{"formula": "HfNbMn4", "sg": "F-43m, #216", "xc": "r²SCAN", "CIELAB lightness": 79, "a* coordinate in CIELAB color space": 1, "colour coordinate b*": 2, "C* (CIELAB color)": 2}
{"formula": "YMgNi4", "sg": "F-43m", "xc": "r²SCAN", "CIELAB lightness": 81, "a* coordinate in CIELAB color space": 2, "colour coordinate b*": 11, "C* (CIELAB color)": 11}
{"formula": "Ta2Nb3Ru2", "sg": "C2/m, #12", "xc": "r²SCAN", "CIELAB lightness": 82, "a* coordinate in CIELAB color space": 1, "colour coordinate b*": 1, "C* (CIELAB color)": 2}
{"formula": "ScTaIr2", "sg": "Pm, #6", "xc": "r²SCAN", "CIELAB lightness": 78, "a* coordinate in CIELAB color space": 0.00, "colour coordinate b*": 2, "C* (CIELAB color)": 2}